O vacancy near the interface of SiO2 on Si3N4 (model 2), 4.2 Å deep in the a-SiO₂ layer measured from interface 1, bonded to 2 Si by hybrid DFT (HSE06) (remark: one site in one model; a metastable level; this method missed its lab check) => ε(+2/+1) − E_VBM, a-Si₃N₄ 1.22 eV, E_CBM(a-Si₃N₄) − ε(+2/+1) 3.22 eV, ε(+2/+1) − E_VBM, a-SiO₂ 3.92 eV, E_CBM(a-SiO₂) − ε(+2/+1) 3.55 eV